First-principles data

r2SCAN+rVV10 predicts that Al₂B₂N₃P [R3m] has a ΔHf of -0.75 eV atom⁻¹.

PET-OMat-S+D3(BJ) (machine-learned potential) predicts that In5SnSb2AsTe [P1] has a ΔHf of -0.08 eV atom⁻¹.

AM05 predicts that Au₅In [P4/mmm] (remark: doubtful: it includes the strain energy of another functional's geometry) has a ΔHf of -0.04 eV atom⁻¹.

GGA-PBEsol gives AgCu₂I₄ [P4̄2m] a ΔHf of -0.34 eV atom⁻¹.

r²SCAN gives pseudobrookite-type Sc₂TiO₅ a ΔHf of -3.69 eV atom⁻¹.

r²SCAN predicts that Cs₂GeBr₄ [I4/mmm] has a ΔHf of -1.56 eV atom⁻¹.

mBEEF gives Ru2CuAl4 [R-3m] (remark: doubtful: it includes the strain energy of another functional's geometry) a ΔHf of -0.56 eV atom⁻¹.

PET-OMat-S (machine-learned potential) gives Nb2PtNi [P21/m] a ΔHf of -0.39 eV atom⁻¹.

N12 predicts that Rb₃CrS₄ [I4̄3m] has a ΔHf of -0.82 eV atom⁻¹.

GGA-PBEsol predicts that La₃Ni₂ [I4/mmm] has a ΔHf of -0.14 eV atom⁻¹.

PET-OMAD-S (machine-learned potential) gives Ta₃SiC [Cmcm] a ΔHf of -0.70 eV atom⁻¹.

MACE-MPA-0 (machine-learned potential) predicts that CsInCuSe₂ [Cmme] (remark: doubtful: it relaxed to a cell whose proportions differ from the given one's by over 8%) has a ΔHf of -0.44 eV atom⁻¹.

GGA-PBEsol gives MgMn₃Se₂Te₂ [P3m1] a ΔHf of -0.24 eV atom⁻¹.

r²SCAN gives Ca₂Sn₃O₈ [C2/m] a ΔHf of -2.37 eV atom⁻¹.

LDA gives Cu₂HgPbS₃Se [Cm] (remark: doubtful: it includes the strain energy of another functional's geometry) a ΔHf of -0.27 eV atom⁻¹.

r²SCAN gives PtHg₄Cu₃ [Pmmm] a ΔHf of 0.14 eV atom⁻¹.

r²SCAN predicts that MgCo₂B₂ [I4/mmm] has a ΔHf of -0.24 eV atom⁻¹.

MS2 predicts that AgNbWO6 [P-421m] (remark: doubtful: it includes the strain energy of another functional's geometry) has a ΔHf of -1.95 eV atom⁻¹.

RPA@r2SCAN gives MoP₂ [Cmc2₁] a ΔHf of -0.55 eV atom⁻¹.

SCAN+rVV10 gives NbFe₂Ni₅ [I4/mmm] (remark: doubtful: it includes the strain energy of another functional's geometry) a ΔHf of -0.05 eV atom⁻¹.

r2SCAN-L predicts that Sc₅Ag₄Sn [P4/mmm] has a ΔHf of -0.28 eV atom⁻¹.

LDA predicts that Fe₅GaSi₂ [I4/mmm] has a ΔHf of -0.45 eV atom⁻¹.

MS-PBEl gives InGaPAs [Pmm2] (remark: doubtful: it includes the strain energy of another functional's geometry) a ΔHf of -0.27 eV atom⁻¹.

GGA-PBEsol predicts that Pd2InSn [P4/mmm] has a ΔHf of -0.32 eV atom⁻¹.

r²SCAN predicts that MgCd2Sc6Ga3 [C2/m] has a ΔHf of -0.46 eV atom⁻¹.

HSE06 gives Ir₂BC [P6̄m2] (remark: doubtful: it includes the strain energy of another functional's geometry) a ΔHf of 0.50 eV atom⁻¹.

r²SCAN gives Sc3Ir2Ag3 [P-62m] a ΔHf of -0.58 eV atom⁻¹.

r²SCAN gives GdCoC₂ [Cc] a ΔHf of -0.41 eV atom⁻¹.

HSE06 predicts that Pt6Pd5Si [Cmmm] (remark: doubtful: it includes the strain energy of another functional's geometry) has a ΔHf of -0.21 eV atom⁻¹.

r²SCAN gives Y₃PS₂ [C2/m] (C2/m-ordered) a ΔHf of -2.21 eV atom⁻¹.

RPA@r2SCAN predicts that La2S2HF [P-6m2] has a ΔHf of -2.58 eV atom⁻¹.

optB88-vdW predicts that VNi₃Se₄ [P4̄2m] (remark: doubtful: it includes the strain energy of another functional's geometry) has a ΔHf of -0.26 eV atom⁻¹.